{"formula": "HgCd2Te3", "sg": "Cc", "case": "Li(i)", "xc": "a hydrogen-like model (on r2SCAN+rVV10's band mass)", "remark": "a hydrogen-like estimate", "donor energy level below the bottom of the conduction band [eV]": 0.01, "ionisation energy of the defect's deepest level with respect to the closer band edge [eV]": 0.01}
{"formula": "ordered Hf0.75Ti0.25O2", "sg": "I-42m", "case": "Bi(Ti)", "xc": "r2SCAN, against HSE06's band edges", "donor energy level below the bottom of the conduction band [eV]": 2.80, "EA − EV [eV]": 2.35, "ionisation energy of the defect's deepest level with respect to the closer band edge [eV]": 2.35, "photon energy ħω_max at the maximum of the defect emission band [eV]": 1.70, "classical capture barrier [eV]": 0.68}
{"formula": "ZnH2C4O4", "sg": "C2/c", "case": "B(C)", "xc": "r2SCAN, against HSE06's band edges", "donor energy level below the bottom of the conduction band [eV]": 2.12, "ionisation energy of the defect's deepest level with respect to the closer band edge [eV]": 2.12}
{"formula": "Au3SnP7", "sg": "P21/m", "case": "H(i)", "xc": "a hydrogen-like model (on r2SCAN's band mass)", "remark": "a hydrogen-like estimate", "donor energy level below the bottom of the conduction band [eV]": 0.01, "ionisation energy of the defect's deepest level with respect to the closer band edge [eV]": 0.01}
{"formula": "ordered Mg0.8Cd0.2Se", "sg": "P3m1", "case": "Cu(Mg)", "xc": "r2SCAN+rVV10, against HSE06's band edges", "donor energy level below the bottom of the conduction band [eV]": 2.46, "EA − EV [eV]": 0.96, "ionisation energy of the defect's deepest level with respect to the closer band edge [eV]": 0.96}
{"formula": "Bi2MoO6", "sg": "Pca21", "case": "Pb on Bi's site", "xc": "r2SCAN, against HSE06's band edges", "donor energy level below the bottom of the conduction band [eV]": 2.12, "ionisation energy of the defect's deepest level with respect to the closer band edge [eV]": 1.08, "dopant acceptor ionisation energy from the valence-band edge [eV]": 1.08}
{"formula": "β-Y2Si2O7", "sg": "C2/m", "case": "interstitial Ca", "xc": "r2SCAN, against HSE06's band edges", "donor energy level below the bottom of the conduction band [eV]": 0.46, "ionisation energy of the defect's deepest level with respect to the closer band edge [eV]": 1.76}
{"formula": "ordered In0.75Ga0.25Sb", "sg": "P-43m", "case": "Li(i)", "xc": "a hydrogen-like model (on r2SCAN+rVV10's band mass)", "remark": "a hydrogen-like estimate", "donor energy level below the bottom of the conduction band [eV]": 0.00, "ionisation energy of the defect's deepest level with respect to the closer band edge [eV]": 0.00}
{"formula": "Lu2O2(O2)", "sg": "C2/m", "case": "Li(i)", "xc": "r2SCAN, against HSE06's band edges", "donor energy level below the bottom of the conduction band [eV]": 3.77, "EA − EV [eV]": 2.61, "ionisation energy of the defect's deepest level with respect to the closer band edge [eV]": 2.66}
{"formula": "CuCd2GaSe4", "sg": "I-42m", "case": "Cl(i)", "xc": "r2SCAN+rVV10, against HSE06's band edges", "donor energy level below the bottom of the conduction band [eV]": 0.96, "EA − EV [eV]": 1.29, "ionisation energy of the defect's deepest level with respect to the closer band edge [eV]": 0.40}
{"formula": "B1 MgO", "case": "Ag(Mg)", "xc": "r2SCAN, against HSE06's band edges", "donor energy level below the bottom of the conduction band [eV]": 4.59, "EA − EV [eV]": 2.92, "ionisation energy of the defect's deepest level with respect to the closer band edge [eV]": 2.92}
{"formula": "Ga3AlO6", "sg": "P-1", "case": "interstitial H", "xc": "r2SCAN, against HSE06's band edges", "donor energy level below the bottom of the conduction band [eV]": 0.40, "EA − EV [eV]": 4.23, "ionisation energy of the defect's deepest level with respect to the closer band edge [eV]": 0.40, "formation energy of H_i⁺ at the VBM relative to H2 gas [eV]": -2.06}
{"formula": "Sn(CO3)2", "sg": "R-3", "case": "H(i)", "xc": "r2SCAN+rVV10, against HSE06's band edges", "donor energy level below the bottom of the conduction band [eV]": 1.10, "EA − EV [eV]": 3.97, "ionisation energy of the defect's deepest level with respect to the closer band edge [eV]": 1.10, "E_f(H_i⁺, EF = E_VBM) [eV]": -2.19}
{"formula": "Y2Mo4O15", "sg": "P21/c", "case": "Ga(Y)", "xc": "r2SCAN, against HSE06's band edges", "donor energy level below the bottom of the conduction band [eV]": 3.62, "ionisation energy of the defect's deepest level with respect to the closer band edge [eV]": 1.18}
{"formula": "zinc-blende CdSe", "sg": "F-43m", "case": "interstitial Cu", "xc": "a hydrogen-like model (on r2SCAN's band mass)", "remark": "a hydrogen-like estimate", "donor energy level below the bottom of the conduction band [eV]": 0.02, "ionisation energy of the defect's deepest level with respect to the closer band edge [eV]": 0.02}
{"formula": "calcium ferrite-type SrIn2O4", "case": "Vac(Sr)", "xc": "r2SCAN, against HSE06's band edges", "donor energy level below the bottom of the conduction band [eV]": 2.65, "EA − EV [eV]": 1.05, "ionisation energy of the defect's deepest level with respect to the closer band edge [eV]": 1.18}
{"formula": "ordered CdSn0.5Si0.5P2", "sg": "I-4", "case": "Ge(P)", "xc": "r2SCAN, against HSE06's band edges", "donor energy level below the bottom of the conduction band [eV]": 1.74, "ionisation energy of the defect's deepest level with respect to the closer band edge [eV]": 0.81, "germanium acceptor ionization energy [eV]": 0.81}
{"formula": "Bi2SiO5", "sg": "Cmc21", "case": "Pb on Bi's site", "xc": "r2SCAN, against HSE06's band edges", "donor energy level below the bottom of the conduction band [eV]": 3.05, "ionisation energy of the defect's deepest level with respect to the closer band edge [eV]": 1.09, "EA − EV [eV]": 1.09}
{"formula": "xenotime-type ScPO4", "case": "Co(i)", "xc": "r2SCAN, against HSE06's band edges", "donor energy level below the bottom of the conduction band [eV]": 1.47, "EA − EV [eV]": 5.49, "ionisation energy of the defect's deepest level with respect to the closer band edge [eV]": 2.87}
{"formula": "AgHg2InS4", "sg": "Cm", "case": "Sr(In)", "xc": "r2SCAN+rVV10, against HSE06's band edges", "donor energy level below the bottom of the conduction band [eV]": 0.49, "EA − EV [eV]": 0.20, "ionisation energy of the defect's deepest level with respect to the closer band edge [eV]": 0.20}
{"formula": "ZnAl2GeN4", "sg": "I-42m", "case": "Co(i)", "xc": "r2SCAN, against HSE06's band edges", "donor energy level below the bottom of the conduction band [eV]": 1.17, "EA − EV [eV]": 3.81, "ionisation energy of the defect's deepest level with respect to the closer band edge [eV]": 1.88}
{"formula": "In4Sn3O12", "sg": "P-1", "case": "Ga on Sn's site", "xc": "r2SCAN, against HSE06's band edges", "donor energy level below the bottom of the conduction band [eV]": 1.35, "EA − EV [eV]": 1.41, "ionisation energy of the defect's deepest level with respect to the closer band edge [eV]": 1.35}
{"formula": "Sr7V4Te12O41", "sg": "P-1", "case": "Co(Te)", "xc": "r2SCAN, against HSE06's band edges", "donor energy level below the bottom of the conduction band [eV]": 2.18, "EA − EV [eV]": 1.82, "ionisation energy of the defect's deepest level with respect to the closer band edge [eV]": 1.82}
{"formula": "ordered Hg0.5Cd0.5Se0.5S0.5", "sg": "R3m", "case": "Mg(i)", "xc": "a hydrogen-like model (on r2SCAN's band mass)", "remark": "a hydrogen-like estimate", "donor energy level below the bottom of the conduction band [eV]": 0.00, "ionisation energy of the defect's deepest level with respect to the closer band edge [eV]": 0.02}